With harmonic transition-state theory on optB88-vdW//rev-vdW-DF2, we obtain for the reaction Rh(C2H4)2(acac)* → Rh(CH3C(O)CHC(CH2)O)(C2H4)2* + H* on Rh(111) precovered with 10.2 O per nm² (1.57 nm² cell, acac: acetylacetonate) (remark: the same calculation in rev-vdW-DF2 missed its lab check on clean surfaces' barriers; includes a transfer of charge that depends on the cell, and is probably overstated; may be too fast, as any rise to the separated fragments isn't counted) a log10(k_1/s⁻¹), forward step, T = 200 °C of -0.3, a log10(k_1/s⁻¹), forward step, T = 300 °C of 1.9 and a log10(k_1/s⁻¹), forward step, T = 400 °C of 3.5.

With harmonic transition-state theory on r2SCAN+rVV10//rev-vdW-DF2, we obtain for the reaction Ru(hfac)2(CO)2* → Ru(CF3C(O)CC(CF3)O)(hfac)(CO)2* + H* on Ru(0001) precovered with 5.0 O per nm² (1.59 nm² cell, hfac: hexafluoroacetylacetonate) (remark: the same calculation in rev-vdW-DF2 missed its lab check on clean surfaces' barriers; the barrier may be too high, as the path starts above the reactants' lowest state; may be too fast, as any rise to the separated fragments isn't counted) a log10(k_1/s⁻¹), forward step, T = 200 °C of 0.5, a log10(k_1/s⁻¹), forward step, T = 300 °C of 2.5 and a log10(k_1/s⁻¹), forward step, T = 400 °C of 4.0.

With harmonic transition-state theory on RPBE//rev-vdW-DF2, we obtain for the reaction chd* → cyclo[CH2CHCHCHCHCH]* + H* on Ir(111) precovered with 2.9 PF3 per nm² (1.03 nm² cell, chd: 1,3-cyclohexadiene) (remark: may be too fast, as any rise to the separated fragments isn't counted) a log10(k_1/s⁻¹), forward step, T = 200 °C of 5.9, a log10(k_1/s⁻¹), forward step, T = 300 °C of 7.2 and a log10(k_1/s⁻¹), forward step, T = 400 °C of 8.1.

With harmonic transition-state theory on optB88-vdW//rev-vdW-DF2, we obtain for the dissociation of adsorbed HCOOH into adsorbed HCOO and H on CH2CHCHCH2-precovered Mo(110) (1.8 CH2CHCHCH2 per nm²) (periodic surface cell of 1.12 square nanometres) (remark: the same calculation in rev-vdW-DF2 missed its lab check on clean surfaces' barriers; the layer has a lower arrangement that the search missed) a log10(k_1/s⁻¹), forward step, T = 200 °C of 8.4, a log10(k_1/s⁻¹), forward step, T = 300 °C of 9.2, a log10(k_1/s⁻¹), forward step, T = 400 °C of 9.8 and a log10 of the reverse rate constant in s⁻¹ at 300 °C, per site at unit coverages of -3.4.

With harmonic transition-state theory on RPBE//rev-vdW-DF2, we obtain for the reaction Ni(CH2CHCH2)(Cp)* + H* → Ni(Cp)* + CH3CHCH2* on Al/Ni-terminated NiAl(110) precovered with 10.7 H per nm² (periodic surface cell of 0.94 square nanometres) (remark: the path may rise further; only an estimate, as no saddle converged; may be too fast, as any rise to the separated fragments isn't counted) a lg(k_f/s⁻¹) at 200 °C, site-normalised, unit coverages of 8.6, a lg(k_f/s⁻¹) at 300 °C, site-normalised, unit coverages of 9.2 and a lg(k_f/s⁻¹) at 400 °C, site-normalised, unit coverages of 9.6.

Calculations on the reaction CHNC* → CH* + CN* on Co/Si-terminated CoSi2(110) with harmonic transition-state theory on r2SCAN+rVV10//rev-vdW-DF2 (remark: the same calculation in rev-vdW-DF2 missed its lab check on barriers) yield a log10(k_1/s⁻¹), forward step, T = 200 °C of 0.7, a log10(k_1/s⁻¹), forward step, T = 300 °C of 3.0, a log10(k_1/s⁻¹), forward step, T = 400 °C of 4.6 and a log10 of the reverse rate constant in s⁻¹ at 300 °C, per site at unit coverages of -0.3.

Calculations on the reaction Al(Me-amd)(CH3)* → Al(Me-amd)* + CH3* on Al/Cu-terminated θ-CuAl2(101) (Me-amd: N,N'-dimethylacetamidinate) with harmonic transition-state theory on optB88-vdW//rev-vdW-DF2 (remark: the same calculation in rev-vdW-DF2 missed its lab check on barriers) yield a log10(k_1/s⁻¹), forward step, T = 200 °C of 5.7, a log10(k_1/s⁻¹), forward step, T = 300 °C of 7.1, a log10(k_1/s⁻¹), forward step, T = 400 °C of 8.0 and a log10 of the reverse rate constant in s⁻¹ at 300 °C, per site at unit coverages of 10.1.

With harmonic transition-state theory on rev-vdW-DF2, we obtain for CH2CHCH2* + O* → CH2CCH2* + OH* on Pt(111) (remark: this method missed its lab check on barriers) a lg(k_f/s⁻¹) at 200 °C, site-normalised, unit coverages of -2.2, a lg(k_f/s⁻¹) at 300 °C, site-normalised, unit coverages of 0.6, a lg(k_f/s⁻¹) at 400 °C, site-normalised, unit coverages of 2.5 and a log10 of the reverse rate constant in s⁻¹ at 300 °C, per site at unit coverages of 1.9.